DFT results

Q: What does B2GP-PLYP-D3(BJ)//ωB97X-D3(BJ) give for the gas-phase ion-pair formation e⁻ + Nb(NtBu)(NEt2) → Nb(NEt2)⁺ (rearranged) + NtBu⁻ + e⁻ (remark: not checked against measurements; a ground state's spin is unsure)?
A: The thermochemical threshold at 0 K is 10.83 eV.

Q: What does ωB97M-V//ωB97X-D3(BJ) give for the gas-phase dissociation MoOCl(OtBu)⁺ → MoO(OtBu) + Cl⁺ (remark: not checked against measurements)?
A: The dissociation energy at 0 K is 9.37 eV.

Q: What does DD-RSH-CAM give for the Mo(B) defect in zinc-blende boron phosphide in F-43m?
A: The luminescence band width at 300 K for capture of an electron by the defect with charge +1 is 0.23 eV.

Task: estimate the r²SCAN result for W migration by the vacancy mechanism in Rh in Fm-3m (on Rh's site, paired with a vacancy of Rh) (remark: this method missed its lab check on differences between solutes).
Answer: Ea for diffusion, equilibrium cv 4.18 eV and Q at fixed vacancy concentration 2.34 eV

Q: What does harmonic transition-state theory on rev-vdW-DF2 give for the dissociation of adsorbed CH3CHCH2 into adsorbed CH2CHCH2 and H on Ir(111) (remark: this method missed its lab check on barriers)?
A: The 200 °C forward rate constant, log10(k/s⁻¹) is 8.1, the 300 °C forward rate constant, log10(k/s⁻¹) is 8.9, the 400 °C forward rate constant, log10(k/s⁻¹) is 9.5, the log10 of the site-normalized backward rate constant in s⁻¹ at unit coverages, 300 °C is 4.6 and the log10 of the reaction probability per gas-surface collision at 300 °C is 0.0.

Task: estimate the r²SCAN+rVV10 result for bis(2,4-dimethylpentadienyl)ruthenium adsorbed on a full inhibitor layer of bis(dimethylamino)dimethylsilane (bound by SiMe2(NMe2)2 + H* → SiC4H12N* + C2H7N; 0.7 per nm²) on methylated amorphous SiO2 (a model of SiOCH), with 2.8 Si-CH3 and 1.4 OH per nm² (1.45 nm² cell) (remark: not checked against measurements; one patch of a glass that a learned potential made; the slab may have a lower form).
Answer: ΔE_ads for the molecularly adsorbed state (negative = stable) -0.73 eV

Q: What does r²SCAN-D4/SMD//B3LYP-D4 give for the reaction of Si(NH2)(NHSiH3)3 with H3PO4 in aqueous solution to form SiH3(NH2) and Si(NH2)(NHSiH3)2(OP(O)(OH)2) (undissociated molecules at 1 mol/L in pure water, no explicit solvent) (remark: checked against only a few measurements)?
A: The ΔG of reaction (25 °C) is -65.7 kJ/mol.

Task: estimate the transition-state theory on rev-vdW-DF2//r²SCAN+rVV10 result for the reaction Ru(EtCp)(dmpd) → C14H19Ru* + H* (by C-H scission; Ru(EtCp)(dmpd) = (2,4-dimethylpentadienyl)(ethylcyclopentadienyl)ruthenium) at a full inhibitor layer of butanethiol (bound by BuSH → C4H9S* + ½ H2; 5.7 per nm²), less one molecule per cell, on clean ruthenium (0001) surface (1.57 nm² cell, gas at 10 Pa) (remark: not checked against measurements; a higher saddle may lie on the way; assumes that the H is carried off; with estimated vibrations).
Answer: common logarithm of the net per-site reaction rate in s⁻¹ at 150 °C, competition from other reactions ignored -25.5, common logarithm of the net per-site reaction rate in s⁻¹ at 250 °C, competition from other reactions ignored -20.9 and common logarithm of the net per-site reaction rate in s⁻¹ at 350 °C, competition from other reactions ignored -17.7